With BEEF-vdW, we obtain for the point defect Hg_Al in tetragonal Ru₂FeAl (P4/mmm, #123) (substitution level 1/8) an average DOS within approximately ±0.4 eV of the Fermi level of 0.785 states/eV per atom, a spin polarization near E_F of 1.93 %, a total magnetization of the cell of 23.69 Bohr magnetons and a highest spin magnetic moment among all atomic sites of 2.578 Bohr magnetons.